{"compound": "Mo4RuSi3", "space_group": "I4/mcm", "method": "DFT (r2SCAN)", "ΔHf [eV atom⁻¹]": -0.38}
{"compound": "Li₃PoF", "space_group": "Pm3̄m, no. 221", "method": "hybrid DFT (HSE06)", "ΔHf [eV atom⁻¹]": -1.75}
{"compound": "thortveitite-type Sc₂Ge₂O₇", "method": "r2SCAN+rVV10", "ΔHf [eV atom⁻¹]": -2.81}
{"compound": "Pb₂Bi", "space_group": "P3̄m1, no. 164", "method": "DFT (r2SCAN)", "ΔHf [eV atom⁻¹]": 0.08}
{"compound": "GaGe4As", "space_group": "P3m1", "method": "r2SCAN+rVV10", "ΔHf [eV atom⁻¹]": -0.12}
{"compound": "SiO₂", "space_group": "Ia3̄d, no. 230", "expt.": "SiO2 (alpha, P3121): formation enthalpy -910.94 kJ/mol, or -3.1471 eV/atom (298 K)", "method": "DFT (r2SCAN)", "ΔHf [eV atom⁻¹]": -3.01}
{"compound": "Ca₂Cu₉Zn₈", "space_group": "R3̄m, no. 166", "method": "DFT (r2SCAN)", "ΔHf [eV atom⁻¹]": -0.17}
{"compound": "Nb₂V", "space_group": "P3̄m1, no. 164", "method": "r2SCAN+D4", "ΔHf [eV atom⁻¹]": 0.05}
{"compound": "TiMo2", "space_group": "P-3m1", "method": "r2SCAN+rVV10", "ΔHf [eV atom⁻¹]": -0.12}
{"compound": "LaAcBeS₄", "space_group": "Imma, no. 74", "method": "DFT (r2SCAN)", "ΔHf [eV atom⁻¹]": -1.77}
{"compound": "ZnBi₂", "space_group": "P4₁2₁2, no. 92", "method": "DFT (r2SCAN)", "ΔHf [eV atom⁻¹]": 0.10}
{"compound": "Y₅C₁₈P₄", "space_group": "P3̄m1, no. 164", "method": "r2SCAN+rVV10", "ΔHf [eV atom⁻¹]": -0.57}
{"compound": "Sc6HfTa2C6N3", "space_group": "C2/m", "method": "DFT (r2SCAN)", "ΔHf [eV atom⁻¹]": -1.25}
{"compound": "ScSbTe₃", "space_group": "R3m, no. 160", "method": "DFT (r2SCAN)", "ΔHf [eV atom⁻¹]": -0.77}
{"compound": "SmAu₂Sn", "space_group": "Fm3̄m, no. 225", "method": "DFT (r2SCAN)", "ΔHf [eV atom⁻¹]": -0.72}
{"compound": "Na2MgGeTe4", "space_group": "I-4", "method": "r2SCAN+rVV10", "ΔHf [eV atom⁻¹]": -0.68}